DFT results

PBEsol predicts that GeSi2N4 [No. 6] has a theoretical maximum bandgap in the neighbourhood of the Fermi energy of 3.468 eV and a theoretical electronic gap between occupied and empty levels of 3.468 eV. HSE06 predicts that neutral O in an interstitial position in Al2CTe [No. 160] (64-atom cell) (remark: doubtful: the step to a band edge, which was taken from another method's bands, may not hold here) has a theoretical maximum bandgap in the neighbourhood of the Fermi energy of 0.411 eV and a theoretical electronic gap between occupied and empty levels of 0.411 eV. In the lab, undoped BP (adamantine, F-43m) shows a band gap of 2.0 eV (300 K). GFN1-xTB (tight binding) predicts that a Si-for-P substitution in wurtzite BP (1 in 18) has a theoretical maximum bandgap in the neighbourhood of the Fermi energy of 2.466 eV and a theoretical electronic gap between occupied and empty levels of 0.000 eV. PBE0@PBE gives a Ba-for-Sr substitution in Cd2SrAs2 [No. 164] (1 in 6) a theoretical maximum bandgap in the neighbourhood of the Fermi energy of 1.396 eV and a theoretical electronic gap between occupied and empty levels of 1.396 eV.